Computed values

crystal	space group	case	theory	result
cubic molybdenum	Im-3m, #229	Cu_Mo + N_i defect complex, 108-site supercell, 3.52 Å apart, sharing 2 host neighbours, N beside 6 Mo	r2SCAN	relaxation volume change ΔV_rel on pairing 0.1 Å^3; maximum host-atom displacement 0.38 angstrom; Bader charge on Cu -0.38 e; shortest Cu-Mo interatomic distance 2.72 angstrom; Cu off-site displacement 0.04 angstrom; Bader charge on N -1.52 e
cubic copper	Fm-3m, #225	Co_Cu + C_i defect complex, 108-site supercell, 3.11 Å apart, sharing 3 host neighbours, C beside 6 Cu	r2SCAN	relaxation volume change ΔV_rel on pairing -0.1 Å^3; maximum host-atom displacement 0.13 angstrom; Bader charge on Co 0.22 e; shortest Co-Cu interatomic distance 2.52 angstrom; Co off-site displacement 0.03 angstrom; Bader charge on C -0.93 e
Co	Fm-3m	C-H pair (interstitial C and interstitial H), 108-site supercell, 3.56 Å apart, sharing 1 host neighbour, C beside 6 Co, H beside 6 Co	r2SCAN	relaxation volume change ΔV_rel on pairing 0.0 Å^3; maximum host-atom displacement 0.12 angstrom; Bader charge on C -0.95 e; shortest C-Co interatomic distance 1.84 angstrom; Bader charge on H -0.33 e; shortest H-Co interatomic distance 1.71 angstrom
Ru	P63/mmc	B-H pair (interstitial B and interstitial H), 96-site supercell, 5.15 Å apart, sharing no host neighbours, B beside 6 Ru, H beside 6 Ru	r2SCAN	relaxation volume change ΔV_rel on pairing 0.0 Å^3; maximum host-atom displacement 0.13 angstrom; Bader charge on B -0.04 e; shortest B-Ru interatomic distance 2.01 angstrom; Bader charge on H -0.20 e; shortest H-Ru interatomic distance 1.93 angstrom
NiAl	Pm-3m	Mn-C pair (Mn on Al's site and C off-centre on a vacant Ni site), CsCl type structure, 108-site supercell, 3.78 Å apart, on lattice sites 4.75 Å apart, sharing 1 host neighbour, C beside 1 Ni and 4 Al	r2SCAN	relaxation volume change ΔV_rel on pairing -0.1 Å^3; maximum host-atom displacement 0.22 angstrom; Bader charge on Mn 0.59 e; shortest Mn-Ni interatomic distance 2.43 angstrom; Mn off-site displacement 0.03 angstrom; Bader charge on C -2.40 e
tetragonal copper dialuminide	I4/mcm, #140	Mn_Cu + O_i defect complex, θ phase structure, 96-site supercell, 3.84 Å apart, sharing 1 host neighbour, O beside 4 Al	r2SCAN	relaxation volume change ΔV_rel on pairing -0.4 Å^3; maximum host-atom displacement 0.23 angstrom; Bader charge on Mn -1.87 e; shortest Mn-Cu interatomic distance 2.41 angstrom; Mn off-site displacement 0.02 angstrom; Bader charge on O -1.83 e
orthorhombic nickel monosilicide	Pnma, #62	pair of nitrogen atoms substituting for nickel in off-center positions, MnP type structure, 96-site supercell, 3.50 Å apart, on lattice sites 2.69 Å apart, sharing no host neighbours, each N beside 3 Si and 1 Ni	r2SCAN	relaxation volume change ΔV_rel on pairing -2.9 Å^3; maximum host-atom displacement 0.26 angstrom; Bader charge on N -2.16 e; shortest N-Si interatomic distance 1.81 angstrom; N off-site displacement 0.98 angstrom